Calculated properties

zinc-blende VN in F-43m was studied in LDA (VWN), where its density of states within about 0.2 eV of the Fermi level equals 1.053 states/eV per atom, its mean Fermi velocity equals 2.319 10⁵ m/s and its largest spin moment on one atom equals 0.000 μB. Within HSE06, F12GaRb4V in P-3m1 (uniaxially strained by -1.5% along [0001]) is found to have a computed smallest direct gap of 2.746 eV. Within PBE, CoGa5Tb in P4/mmm ((100) plane strained biaxially by +3.6%, remaining dimensions unchanged) is found to have a density of states within about 0.2 eV of the Fermi level of 0.986 states/eV per atom, a spin polarisation near the Fermi level of -67.09 %, a largest spin moment on one atom of 5.717 μB, an energy relative to the unstrained cell of 26.16 meV/atom and a mean in-plane stress, positive in tension of 6.054 GPa. C3Nb2Ta in Immm (uniaxially strained by -2.25% along [001]) was studied in r2SCAN, where its density of states within about 0.2 eV of the Fermi level equals 0.323 states/eV per atom, its energy relative to the unstrained cell equals 9.389 meV/atom and its uniaxial stress, positive in tension equals -12.13 GPa. Experimentally, ZnS (P63mc) has a band gap of 3.85 eV (4H). 4H-zinc monosulfide was studied in WC, where its computed band gap equals 2.0 eV. SnSi3O8 in C2 (-0.5% uniaxial strain along [001]) was studied in LDA, where its computed smallest direct gap equals 3.482 eV. BInP2 in P3m1 was studied in PET-OMat-S (machine-learned potential), where its formation energy equals 0.1 eV/atom. Within MACE-MPA-0 (machine-learned potential), Sr2ZrHfO6 in P4mm is found to have a bulk modulus of 142 GPa. Cd4Hg2SSe5 in P3m1 (+1% uniaxial strain along [0001]) was studied in PET-OMat-S (machine-learned potential), where its volume equals 30 Å³/atom. Ca5CdO6 in Cm (uniaxially strained by +0.75% along [100]) was studied in PBEsol, where its volume equals 16 Å³/atom. Within PET-OMat-S (machine-learned potential), NiAs-type manganese monoselenide (uniaxially strained by +1% along [1-100]) is found to have a lowest optical phonon at the zone centre (negative if imaginary) of 125.4 cm⁻¹. When FePO4 (phase not stated) is measured, the formation enthalpy is -299.6 kcal/mol (298 K). Within PBE+U, monoclinic ferric orthophosphate is found to have a formation energy of -2.3 eV/atom. Cu2Ti3TeP6O24 in R3 (+3% biaxial strain in the (0001) plane, other dimensions held) was studied in r2SCAN, where its mean distance to the nearest neighbour equals 1.630 Å, its shortest distance from Cu to its first shell of neighbours equals 2.229 Å and its longest distance from Cu to its first shell of neighbours equals 2.546 Å. Si6Ta2Ti in C222 (uniaxially strained by -3% along [010], zero transverse strain) was studied in r2SCAN, where its computed band gap equals 0.0 eV. Within HSE06@PBE, As7Ga8P in Cm (applied [001]–[010] shear of +3.6%) is found to have a computed band gap of 0.9 eV. Within r2SCAN, Al3Cu2Ir in Cmmm (+1.2% equibiaxial strain in (001)) is found to have a volume of 13 Å³/atom.